Simulation summary

1. GaAlNAs (No. 25): SCAN (remark: doubtful: it includes the strain energy of another functional's geometry) ΔH_f -0.45 eV/atom
2. BiCd4AsCl2 (No. 156), superlattice with a 1 + 1 repeat: r2SCAN (remark: doubtful: it includes the strain energy of another functional's geometry) ΔH_f -0.39 eV/atom
3. NiCoGe4 (No. 123): PET-OMat-S (machine-learned potential) elastic modulus C44 32.18 GPa, highest phonon frequency at q = 0 for the cell used in the calculation 244.9 1/cm
4. Pd2LaSb2 (No. 129): rVV10 density of states within about 0.4 eV of the Fermi energy 0.426 states/eV per atom